TPSS gives CrTiNbN$_{3}$ (P3m1) a near-Fermi-level density of states (DOS, window half-width ≈ 0.4 eV) of 0.388 states/eV per atom, a degree of spin polarisation around E$_{F}$ of -10.01 % and a highest spin magnetic moment among all atomic sites of 2.319 μB.
TPSS gives CsCl-type ScRu (at 8 GPa) a near-Fermi-level density of states (DOS, window half-width ≈ 0.2 eV) of 0.788 states/eV per atom and a mean Fermi velocity ⟨v$_{F}$⟩ of 5.826 10⁵ m/s.
r2SCAN meta-GGA predicts that GaAlPSb (P3m1) (remark: without LO-TO splitting) has a highest-frequency Γ mode without LO–TO splitting of 380 1/cm.
DFT (PBEsol) gives Nb$_{4}$VN$_{5}$ (P$\bar{6}$m2) (+1% (0001) biaxial strain) a near-Fermi-level density of states (DOS, window half-width ≈ 0.2 eV) of 0.151 states/eV per atom, a strain energy of 4.550 meV per atom and an average in-plane stress (tensile positive) of 7.316 GPa.
DFT (PBEsol) gives A-type Y2O3 (P-3m1) (+2% biaxial strain in the (10-10) plane, other dimensions held) a strain energy of 9.656 meV per atom and an average in-plane stress (tensile positive) of 5.874 GPa.
DFT (PBE) predicts that Ag$_{4}$CuNiGe$_{2}$ (Pmm2) has a formation energy per atom of 0.1 eV per atom.
r2SCAN meta-GGA predicts that D03 Fe$_{3}$Ga (at 5 GPa) has a net spin moment of 1.8 Bohr magnetons per atom.
DFT (PBE) predicts that YInGa$_{2}$O$_{6}$ (Cm) (+2.4% strain along [100], no Poisson relaxation) has an average distance from each atom to its closest neighbor of 1.982 Å, a smallest first-neighbour distance of gallium of 1.870 Å and a longest Ga bond length in the first coordination shell of 2.194 Å.
PET-OMat-S (machine-learned potential) predicts that InGa$_{4}$AlP$_{6}$ (Cm) (remark: without LO-TO splitting) has a highest-frequency Γ mode without LO–TO splitting of 409 1/cm.
rev-vdW-DF2 predicts that W$_{3}$MoS$_{4}$Te$_{4}$ (P3m1) (-2% (0001) biaxial strain) has a volume per atom of 21 A^3/atom.
r2SCAN meta-GGA predicts that a two-dimensional structure of titanium nitride bromide has an ionization energy of 6.6 eV.
DFT (PBEsol) predicts that ZrTaTi$_{2}$Si$_{4}$ (Pmmm) (-2.4% (100) biaxial strain) has a volume per atom of 15 A^3/atom.